formula; symmetry; theory; remark; result
PtIrFeTa; Pmmm; r2SCAN; -; "elastic constant C44 160 GPa; elastic constant C55 217 GPa; elastic constant C66 160 GPa"
ReAgLi2Cl8; P2/m; r2SCAN+rVV10; -; "b-axis hole mass mh,b 0.90 m₀; hole effective mass along a 1.9 m₀; mh* (⊥ ab plane) 16 m₀"
Al3Ba2Si; Pmm2; r2SCAN; -; "free-carrier plasma frequency 2.46 eV; root-mean-square Fermi velocity 3.63 ×10⁵ m/s; ρ0λ product 30.5 ×10⁻¹⁶ Ω m²; minimum plasma frequency 2.13 eV; ωp,max 2.64 eV; product of resistivity and electron mean free path along the most favourable axis 26.4 ×10⁻¹⁶ Ω m²"
NiMnSb2; P-3m1; r2SCAN; metallic, and in good metals electrons carry most of the heat; "B/G 1.92; compressional wave velocity 4.15 km s⁻¹; S-wave velocity VS 2.30 km s⁻¹; Debye velocity 2.57 km s⁻¹; Debye temperature 285 K; κ_min 0.68 W m⁻¹ K⁻¹"
AgCoK2H6; P-3m1; r2SCAN; -; non-SOC r2SCAN band gap 2.12 eV
C9H10N2O4S; P21; r2SCAN+rVV10; -; ΔHf -0.34 eV/atom
Fe2CdBr8; C2/m; r2SCAN+U+rVV10; -; compression modulus 12 GPa
Al2Pt2MgCa; P-3m1; r2SCAN; -; "average atomic basin volume of calcium from Bader analysis 14.1 Å3; average atomic basin volume of magnesium from Bader analysis 5.5 Å3; average atomic basin volume of platinum from Bader analysis 37.2 Å3; average atomic basin volume of aluminum from Bader analysis 9.8 Å3"
Ga9Ni2Ca3; Immm; r2SCAN; -; "unscreened plasma energy of the conduction electrons 3.66 eV; lowest unscreened intraband plasma energy over electric-field directions 3.26 eV; lowest plasmon excitation energy 14.12 eV; localized surface plasmon resonance quality factor −ε1/ε2 at 633 nm 0.15; solar absorptance at zero transmittance 39 %; luminous transmittance of a 10 nm thick film 22 %"
NiTaB2; Pnma; r2SCAN; -; "intensity reflection coefficient at 450 nm 48 %; intensity reflection coefficient at 550 nm 52 %; intensity reflection coefficient at 633 nm 54 %; intensity reflection coefficient at 650 nm 55 %"
YBr2F; P63/mmc; r2SCAN+rVV10; -; conduction-band effective mass 1.00 m₀
InTiSc; Cmcm; r2SCAN; -; "scandium electric field gradient (Vzz) 1.11 ×10²¹ V/m²; EFG asymmetry parameter η at the Sc site 0.51; Sc quadrupolar coupling constant CQ (absolute value) 5.93 MHz; highest-frequency Sc NQR line 1.24 MHz; titanium electric field gradient (Vzz) -1.97 ×10²¹ V/m²; EFG asymmetry parameter η at the Ti site 0.73"